Simulation summary

## C8H7F3O [P2_12_12_1, No. 19]
r2SCAN+rVV10 results
electron DOS mass m_de: 3.0 m_0
effective density of states in the conduction band at 300 K: 1.3e+20 cm^-3
ΔE to next CB: 0.00 eV
hole mass: 3.1 m_0
hole DOS mass m_dh: 10 m_0
N_v at 300 K: 8.3e+20 cm^-3

## PuCsF5 [C2/c, No. 15]
r2SCAN results
electron DOS mass m_de: 14 m_0
effective density of states in the conduction band at 300 K: 1.3e+21 cm^-3
energy separation to the next conduction band of the same spin: 0.00 eV
E_CBM(opposite spin) − E_CBM: 1.02 eV
hole mass: 45 m_0
hole DOS mass m_dh: 14 m_0

## HgP2 [P-3m1, No. 164]
r2SCAN+rVV10 results
electron DOS mass m_de: 0.50 m_0
effective density of states in the conduction band at 300 K: 8.7e+18 cm^-3
ΔE to next CB: 0.66 eV
hole mass: 0.23 m_0
hole DOS mass m_dh: 0.38 m_0
N_v at 300 K: 6e+18 cm^-3

## C20H14CdN16S2 [P-1, No. 2]
r2SCAN+rVV10 results
electron DOS mass m_de: 4.8 m_0
effective density of states in the conduction band at 300 K: 2.7e+20 cm^-3
ΔE to next CB: 0.02 eV
hole mass: 34 m_0
hole DOS mass m_dh: 15 m_0
N_v at 300 K: 1.5e+21 cm^-3

## C20H40CuN6O8 [P-1]
r2SCAN+rVV10 results
electron DOS mass m_de: 7.0 m_0
effective density of states in the conduction band at 300 K: 4.6e+20 cm^-3
energy separation to the next conduction band of the same spin: 0.76 eV
E_CBM(opposite spin) − E_CBM: 0.80 eV
hole mass: 12 m_0
hole DOS mass m_dh: 5.3 m_0

## PuCrCdO6 [P-31c, No. 163]
r2SCAN results
electron DOS mass m_de: 11 m_0
effective density of states in the conduction band at 300 K: 8.9e+20 cm^-3
energy separation to the next conduction band of the same spin: 0.00 eV
E_CBM(opposite spin) − E_CBM: 0.50 eV
hole mass: 2.8 m_0
hole DOS mass m_dh: 2.9 m_0

## La2ThS5 [Pnma]
r2SCAN results
electron DOS mass m_de: 0.80 m_0
effective density of states in the conduction band at 300 K: 1.8e+19 cm^-3
ΔE to next CB: 0.30 eV
hole mass: 0.87 m_0
hole DOS mass m_dh: 0.83 m_0
N_v at 300 K: 1.9e+19 cm^-3

## ScHoK2S4 [P2/m, No. 10]
r2SCAN results
electron DOS mass m_de: 1.3 m_0
effective density of states in the conduction band at 300 K: 3.6e+19 cm^-3
ΔE to next CB: 0.05 eV
hole mass: 0.82 m_0
hole DOS mass m_dh: 1.5 m_0
N_v at 300 K: 4.5e+19 cm^-3

## C12H8F3N3O [P-1, No. 2]
r2SCAN+rVV10 results
electron DOS mass m_de: 10 m_0
effective density of states in the conduction band at 300 K: 8.5e+20 cm^-3
ΔE to next CB: 0.04 eV
hole mass: 8.7 m_0
hole DOS mass m_dh: 10 m_0
N_v at 300 K: 7.9e+20 cm^-3

## TbBaNaBr6 [P-31c, No. 163]
r2SCAN+rVV10 results
electron DOS mass m_de: 4.9 m_0
effective density of states in the conduction band at 300 K: 2.7e+20 cm^-3
ΔE to next CB: 0.00 eV
hole mass: 4.2 m_0
hole DOS mass m_dh: 9.5 m_0
N_v at 300 K: 7.3e+20 cm^-3

## C5H9ErN2O8 [C222_1, No. 20]
r2SCAN+rVV10 results
electron DOS mass m_de: 8.4 m_0
effective density of states in the conduction band at 300 K: 6.1e+20 cm^-3
ΔE to next CB: 0.01 eV
hole mass: 5.7 m_0
hole DOS mass m_dh: 6.7 m_0
N_v at 300 K: 4.3e+20 cm^-3

## ErSm3Tl4S8 [R-3m, No. 166]
r2SCAN+rVV10 results
electron DOS mass m_de: 1.5 m_0
effective density of states in the conduction band at 300 K: 4.8e+19 cm^-3
ΔE to next CB: 0.08 eV
hole mass: 0.36 m_0
hole DOS mass m_dh: 0.38 m_0
N_v at 300 K: 6e+18 cm^-3

## Ca2Li2Si2O7 [P6_122, No. 178]
r2SCAN results
electron DOS mass m_de: 0.55 m_0
effective density of states in the conduction band at 300 K: 1e+19 cm^-3
ΔE to next CB: 0.00 eV
hole mass: 10 m_0
hole DOS mass m_dh: 15 m_0
N_v at 300 K: 1.5e+21 cm^-3

## URb3Cl6 [P2_1/c, No. 14]
r2SCAN+U results
electron DOS mass m_de: 0.46 m_0
effective density of states in the conduction band at 300 K: 7.7e+18 cm^-3
energy separation to the next conduction band of the same spin: 0.10 eV
E_CBM(opposite spin) − E_CBM: 0.06 eV
hole DOS mass m_dh: 37 m_0
N_v at 300 K: 5.6e+21 cm^-3

## C8H14O10 [P2_1/c, No. 14]
r2SCAN+rVV10 results
electron DOS mass m_de: 13 m_0
effective density of states in the conduction band at 300 K: 1.2e+21 cm^-3
ΔE to next CB: 0.00 eV
hole mass: 17 m_0
hole DOS mass m_dh: 15 m_0
N_v at 300 K: 1.4e+21 cm^-3

## PaSrNa2F8 [I-4m2, No. 119]
r2SCAN results
electron DOS mass m_de: 13 m_0
effective density of states in the conduction band at 300 K: 1.2e+21 cm^-3
energy separation to the next conduction band of the same spin: 0.02 eV
E_CBM(opposite spin) − E_CBM: 0.65 eV
hole DOS mass m_dh: 22 m_0
N_v at 300 K: 2.7e+21 cm^-3

## C15H14O2 [P-1, No. 2]
r2SCAN+rVV10 results
electron DOS mass m_de: 9.6 m_0
effective density of states in the conduction band at 300 K: 7.5e+20 cm^-3
ΔE to next CB: 0.08 eV
hole mass: 15 m_0
hole DOS mass m_dh: 11 m_0
N_v at 300 K: 9.5e+20 cm^-3

## AlCaSr2O4F [Fmmm, No. 69]
r2SCAN results
electron DOS mass m_de: 0.43 m_0
effective density of states in the conduction band at 300 K: 7.2e+18 cm^-3
ΔE to next CB: 0.70 eV
hole mass: 2.1 m_0
hole DOS mass m_dh: 4.6 m_0
N_v at 300 K: 2.5e+20 cm^-3

## CeRb2As2O6 [P-3m1, No. 164]
r2SCAN results
electron DOS mass m_de: 48 m_0
effective density of states in the conduction band at 300 K: 8.3e+21 cm^-3
ΔE to next CB: 0.18 eV
hole mass: 2.6 m_0
hole DOS mass m_dh: 6.3 m_0
N_v at 300 K: 4e+20 cm^-3

## Ca2SrAsCl3 [P4/mmm, No. 123]
r2SCAN+rVV10 results
electron DOS mass m_de: 1.1 m_0
effective density of states in the conduction band at 300 K: 3.1e+19 cm^-3
ΔE to next CB: 0.00 eV
hole mass: 0.43 m_0
hole DOS mass m_dh: 0.50 m_0
N_v at 300 K: 9e+18 cm^-3

## RhTbSr3O6 [R-3c, No. 167]
r2SCAN results
electron DOS mass m_de: 13 m_0
effective density of states in the conduction band at 300 K: 1.1e+21 cm^-3
ΔE to next CB: 0.00 eV
hole mass: 4.8 m_0
hole DOS mass m_dh: 9.0 m_0
N_v at 300 K: 6.8e+20 cm^-3

## C12H11IN2S [Cc]
r2SCAN+rVV10 results
electron DOS mass m_de: 5.9 m_0
effective density of states in the conduction band at 300 K: 3.6e+20 cm^-3
ΔE to next CB: 0.00 eV
hole mass: 3.4 m_0
hole DOS mass m_dh: 7.2 m_0
N_v at 300 K: 4.8e+20 cm^-3

## CICl2F3 [Cmce]
r2SCAN+rVV10 results
electron DOS mass m_de: 6.6 m_0
effective density of states in the conduction band at 300 K: 4.2e+20 cm^-3
ΔE to next CB: 0.00 eV
hole mass: 1.3 m_0
hole DOS mass m_dh: 2.2 m_0
N_v at 300 K: 8.4e+19 cm^-3

## Eu3As2S8 [R-3c, No. 167]
r2SCAN+rVV10 results
electron DOS mass m_de: 6.2 m_0
effective density of states in the conduction band at 300 K: 3.9e+20 cm^-3
energy separation to the next conduction band of the same spin: 0.02 eV
separation of the two highest valence bands in the VBM spin channel: 0.00 eV

## O2SbCl2F6 [P-1, No. 2]
r2SCAN+rVV10 results
electron DOS mass m_de: 25 m_0
effective density of states in the conduction band at 300 K: 3.2e+21 cm^-3
energy separation to the next conduction band of the same spin: 0.86 eV
hole mass: 14 m_0
hole DOS mass m_dh: 10 m_0
N_v at 300 K: 8.2e+20 cm^-3

## Ru2Sb2O7 [Fd-3m, No. 227]
r2SCAN results
electron DOS mass m_de: 5.4 m_0
effective density of states in the conduction band at 300 K: 3.2e+20 cm^-3
ΔE to next CB: 0.06 eV
hole mass: 2.6 m_0
hole DOS mass m_dh: 10 m_0
N_v at 300 K: 8.3e+20 cm^-3

## C8H24FeGe4N2S10 [I-4]
r2SCAN+rVV10 results
electron DOS mass m_de: 9.3 m_0
effective density of states in the conduction band at 300 K: 7.1e+20 cm^-3
energy separation to the next conduction band of the same spin: 0.11 eV
hole mass: 3.7 m_0
hole DOS mass m_dh: 3.0 m_0
N_v at 300 K: 1.3e+20 cm^-3

## Hf3K2OF12 [R-3m, No. 166]
r2SCAN results
electron DOS mass m_de: 27 m_0
effective density of states in the conduction band at 300 K: 3.4e+21 cm^-3
ΔE to next CB: 0.00 eV
hole mass: 47 m_0
hole DOS mass m_dh: 23 m_0
N_v at 300 K: 2.8e+21 cm^-3

## TlGeVCl6 [P312, No. 149]
r2SCAN+U+rVV10 results
electron DOS mass m_de: 4.1 m_0
effective density of states in the conduction band at 300 K: 2.1e+20 cm^-3
energy separation to the next conduction band of the same spin: 1.51 eV
E_CBM(opposite spin) − E_CBM: 1.45 eV
hole mass: 2.6 m_0
hole DOS mass m_dh: 3.5 m_0

## PbRbAsO4 [P2_1/m, No. 11]
r2SCAN results
electron DOS mass m_de: 2.9 m_0
effective density of states in the conduction band at 300 K: 1.2e+20 cm^-3
ΔE to next CB: 0.07 eV
hole mass: 4.7 m_0
hole DOS mass m_dh: 10 m_0
N_v at 300 K: 7.9e+20 cm^-3

## MgB4O7 [Cmcm, No. 63]
r2SCAN results
electron DOS mass m_de: 0.60 m_0
effective density of states in the conduction band at 300 K: 1.2e+19 cm^-3
ΔE to next CB: 0.86 eV
hole mass: 1.8 m_0
hole DOS mass m_dh: 3.1 m_0
N_v at 300 K: 1.3e+20 cm^-3

## Ag3LiBr4 [I-42m, No. 121]
r2SCAN+rVV10 results
electron DOS mass m_de: 0.30 m_0
effective density of states in the conduction band at 300 K: 4.2e+18 cm^-3
ΔE to next CB: 2.57 eV
hole mass: 1.6 m_0
hole DOS mass m_dh: 3.5 m_0
N_v at 300 K: 1.7e+20 cm^-3